Computed values

Within hybrid DFT (HSE06), S$_2$SeTeZn$_4$ (I$\bar{4}$2m, #121) is found to have a calculated minimum direct band gap of 2.359 eV.
Within DFT (r2SCAN), C$_8$H$_8$BrNSe$_2$ (P2$_1$, #4) (at 2 GPa) is found to have a calculated minimum direct band gap of 1.660 eV.
KrF3 (P21/c) (at 1.5 GPa) was studied in r²SCAN+D4, where its calculated minimum direct band gap equals 3.049 eV.
Within DFT (r2SCAN), Cu$_3$K$_2$P$_2$Rb (R$\bar{3}$m, #166) (+2.25% uniaxial strain along [11-20]) is found to have a calculated minimum direct band gap of 1.529 eV.
Au$_2$BiScSe$_4$ (Amm2, #38) was studied in PBE0 (remark: doubtful), where its calculated minimum direct band gap equals 1.539 eV and its median optical transition energy equals 4.196 eV.
CdGaGeInN$_4$ (I$\bar{4}$, #82) (-1% uniaxial strain along [100]) was studied in hybrid DFT (HSE06), where its calculated minimum direct band gap equals 1.817 eV, its harmonic mean of the directional hole effective masses equals 0.379 m_0, its ΔE vs. the undeformed cell equals 0.579 meV per atom and its tension-positive uniaxial stress equals -1.452 GPa.
Within DSH+SOC, Hg7O3Cl2 (Pbcm) is found to have a calculated minimum direct band gap of 2.206 eV.
Within hybrid DFT (HSE06), RbCoO2 (P63/mmc) is found to have a calculated minimum direct band gap of 4.052 eV and a harmonic mean of the directional hole effective masses of 2.324 m_0.
Ga2In3N5 (I4/mmm) was studied in hybrid DFT (HSE06), where its calculated minimum direct band gap equals 1.866 eV.
Y3AlO6 (R3) (at 9 GPa) was studied in mBJ, where its calculated minimum direct band gap equals 6.295 eV.
Within GW (G0W0 from r²SCAN), C$_{14}$H$_8$Se$_2$ (P2$_1$/c, #14) (+2% biaxial strain in the (100) plane, other dimensions held) is found to have a calculated minimum direct band gap of 4.259 eV.
Within DD-r²SCANH, CH$_4$N$_2$Se (P$\bar{4}$2$_1$m, #113) (+3% biaxial strain in the (001) plane) is found to have a calculated minimum direct band gap of 6.657 eV.